orthorhombic Fe<sub>3</sub>RuZn<sub>12</sub> (space group Amm2, #38) | HSE06 hybrid DFT (remark: not the ground state; doubtful: it includes the strain energy of another functional's geometry) | mixing enthalpy with respect to I4/mmm RuZn<sub>3</sub> and I4/mmm FeZn<sub>3</sub>: -28.19 meV per atom
(1 0 1) tetragonal K<sub>2</sub>MnCl<sub>4</sub>Br<sub>2</sub> surface (space group I4/mmm, #139), 22.6 Å slab | HSE06 hybrid DFT | computed band gap E<sub>g</sub>: 1.6 eV
rhombohedral BiScTe<sub>3</sub> (space group R3m, #160), 2D slab, layer count 1 | DFT-LDA (remark: doubtful) | VBM depth below vacuum: 5.3 eV
Ti3Nb2C2N3 (space group I4/mmm), O substituting for N (next to 2 Nb and 4 Ti), 1 in 15 | r2SCAN+D3(BJ)-ATM | ΔE<sub>sub</sub>: -1.8 eV
Zr2AgAl2 (space group P4/mbm), neutral Zr vacancy, 40-atom cell | optB88-vdW | DOS within ~0.4 eV of E<sub>F</sub>: 0.588 states/eV per atom
(11-20) trigonal Y<sub>3</sub>PdAg<sub>2</sub> surface (space group P-3m1, #164), 10.0 Å slab | HSEsol | computed band gap E<sub>g</sub>: 0.0 eV
monoclinic La<sub>3</sub>Pd<sub>2</sub>Ni<sub>7</sub> (space group C2/m, #12) | r2SCAN+rVV10 | DOS within ~0.4 eV of E<sub>F</sub>: 0.740 states/eV per atom
orthorhombic Cu<sub>3</sub>SbS<sub>4</sub> (space group Pmn2<sub>1</sub>, #31), Pt<sub>Cu</sub> center (site 1 of 2), 1 in every 12 substituted | DFT (PBEsol) | DOS within ~0.4 eV of E<sub>F</sub>: 0.415 states/eV per atom
trigonal Cs<sub>2</sub>PbCl<sub>6</sub> (space group P-3m1, #164) | r2SCAN+D3(BJ) | electron effective mass m*: 0.79 m0
trigonal AuCu<sub>3</sub>Sn<sub>2</sub>Bi<sub>2</sub> (space group P3m1, #156), neutral Bi<sub>i</sub> center, 32-atom host supercell, chemical potentials taken from the elemental phases | DFT (PBEsol) | defect formation enthalpy ΔH<sub>f</sub>: 1.9 eV
triclinic H<sub>3</sub>CdSI<sub>3</sub> (space group P1, #1), 2D slab, number of layers: 4 | rVV10 | hole effective mass (harmonic mean over directions): 1.388 m0
monoclinic MgPbSe<sub>2</sub> (space group C2/m, #12), Br<sub>Se</sub> center (next to 3 Mg and 3 Pb), 1 in every 16 substituted | DFT (PBEsol) (remark: doubtful: it relaxed to a cell whose proportions differ from the given one's by over 8%) | ΔE<sub>sub</sub>: 0.1 eV
(11-20) hexagonal ZrCuSn surface (space group P-6m2, #187), 6.6 Å slab | r2SCAN meta-GGA | average nearest-neighbor distance: 2.671 Å | geometric slab thickness excluding atomic radii: 4.753 Å | separation of the closest pair of atoms: 2.491 Å
cubic V<sub>3</sub>W (space group Fm-3m, #225), neutral v<sub>W</sub> center, W-rich limit, 32-atom supercell | DFT (PBEsol) | defect formation enthalpy ΔH<sub>f</sub>: 3.4 eV
rhombohedral GeAs<sub>2</sub>Te<sub>4</sub> (space group R-3m, #166), Fe<sub>Ge</sub> center, 25% Fe doping | r2SCAN+rVV10 | net spin magnetisation per cell: 4 μ_B | largest local magnetic moment (spin contribution): 3.307 μ_B
MgLa3Al2 (space group P4/mmm), Ga substituting for Al, 1 in 8 | DFT-LDA (remark: doubtful: it includes the strain energy of another functional's geometry) | ΔE<sub>sub</sub>: -0.4 eV